Computed values

Sr2RuNiSi2 in P-4m2
functional: HSE06 hybrid DFT
calculated band-gap energy: 0.00 eV

Ge2SnTe4(110) surface in C2/m, 7.7 Å film
functional: MS1
remark: doubtful: it includes the strain energy of another functional's geometry
γ_surf: 0.22 J/m²